Formula, Space group, System, observed, Functional, Remark, Result
SnPb5S4Se2, No. 164, -, -, SevenNet-l3i5 (machine-learned potential), -, frequency of the lowest Γ-point optical mode (negative values denote imaginary frequencies) -37.90 cm-1
Al2CaO4, No. 11, -, Al2CaO4 (orthorhombic): formation enthalpy -2326 kJ/mol, DFT-r2SCAN, -, E_f -3.3 eV per atom
In3Se2S2, No. 12, under biaxial strain of -1.5% in the (001) plane, -, DFT-PBEsol, -, frequency of the lowest Γ-point optical mode (negative values denote imaginary frequencies) 57.20 cm-1
ordered Cs0.25Rb1.75Te, No. 6, -, -, WC, doubtful: it includes the strain energy of another functional's geometry, excess enthalpy over a mechanical mixture of Pnma Cs2Te and Pnma Rb2Te 7.405 meV per atom